Computed values

We ran ωB97M-V//ωB97X-D3(BJ) on gaseous SeBr4 (name: selenium tetrabromide) (remark: not checked against measurements) and found that its IP_vert is 9.35 eV, its adiabatic ionization energy (rearranged cation) is 8.42 eV, its vertical first electron affinity is 2.52 eV, its adiabatic electron affinity (EA_a) is 3.73 eV and its anion vertical electron detachment energy (VEDE) is 4.68 eV. We ran rev-vdW-DF2 on the Ni(CH3N(CH3)CH2C(CH3)O) adspecies on (110)-oriented NiAl ending in a mixed Al/Ni layer (remark: this method missed its lab check) and found that its energy of formation from Ni(s), CH4(g), H2O(g), NH3(g) and H2(g) is 4.50 eV. We ran rev-vdW-DF2//r2SCAN+rVV10 on the reaction O-Hf(NEtMe)3* + O → O-HfO(NEtMe)2* + NEtMe (ligand's substitution by a radical; following O-H* + Hf(NEtMe)4 → O-Hf(NEtMe)3* + HNEtMe; the grafted Hf is bonded to one O and one OH of the surface) on α-cristobalite SiO2(101) with 4.9 single Si-OH groups per nm² (1.63 nm² slab cell) (remark: not checked against measurements) and found that its reaction energy from separated reactants to separated products is -2.79 eV and its reaction energy ΔE, separated reactants → separated products, at the most favorable site found is -2.78 eV. When a zinc dopant on a silicon site in zinc-blende Ge0.5Si0.5 (ordered structure, -2 charge state, defect concentration 1×10²⁰ cm⁻³, electron-phonon scattering neglected) is calculated with PBEsol (partly with r2SCAN force constants) + T-matrix and Boltzmann transport (remark: the same calculation in r2SCAN missed its lab check on dopants that give free carriers; the real, disordered material conducts heat much less well), the thermal conductivity (lattice part, 200 K) is 75.6 W/mK, the thermal conductivity (lattice part, 400 K) is 41.1 W/mK and the thermal conductivity (lattice part, 600 K) is 29.3 W/mK.